Calculated properties

Task: estimate the PBEsol ΔSCF on HSE06 geometries result for an O atom (bonded to 2 Si at 1.63 to 1.67 Å with an angle of 134°; 2.9 Å from the defect's centre; 0.3 Å into the amorphous SiO2 from the interface) at a Si dangling bond (backed by two O and one Si) with added OH (charge 0; 1.6 Å into the amorphous SiO2 from the interface) in a stack of SiO2 layer on the (110) surface of silicon (remark: atoms' shifts narrowly missed their lab check; one small model of the interface).
Answer: ΔEB(O 1s) referenced to the average line position inside the a-SiO2 layer without the defect -0.90 eV, initial-state (IS) core-level shift ΔEIS of O 1s, with the mean binding energy inside the defect-free amorphous SiO2 taken as zero 0.23 eV and final-state contribution to the O 1s core-level shift relative to the mean line inside defect-free amorphous SiO2 -1.13 eV

Q: What does r²SCAN+rVV10 on rescaled PBEsol geometries give for cobalt(3-1-20) surface [#194] (non-reconstructed, misoriented from (10-10), terraces capped by a narrowly spaced plane pair, second most energetically favorable edge termination at the PBEsol level, its lowest-coordination site being Co with 5 nearest neighbors) (remark: not checked against measurements; a single point with large forces left, so relaxing it would change the energy)?
A: The specific surface energy is 3.15 J m-2.
As measured, Co (Fm-3m) has a mean surface energy of 1.95 J/m² (solid-vapour, near melting point).